## Fe1 Ga2 Sn1 (P-421m, No. 113)
DFT-r2SCAN results
formation energy per atom: 0.03 eV per atom

## Co1 Ir2 Mn1 (P4/mmm, No. 123)
DFT-r2SCAN results
formation energy per atom: -0.16 eV per atom

## Mo1 Ni1 (P4/nmm, No. 129)
DFT-r2SCAN results
formation energy per atom: 0.06 eV per atom

## MgTa2Mn (P4/mmm), no spin
DFT-r2SCAN results
formation energy per atom: 0.11 eV per atom